First-principles data

lone Mo adatom on 1.5% biaxially compressed Ir(111) by r2SCAN+rVV10 -> distance to the nearest Ir atom (at its lowest site) 2.35 Å, height above the clean surface's outermost atom (at its lowest site) 1.81 Å, Bader charge (at its lowest site) 0.83 e, magnitude of its Hirshfeld spin moment (at its lowest site) 0.00 μB, energy in the hcp hollow less that in the fcc hollow -0.173 eV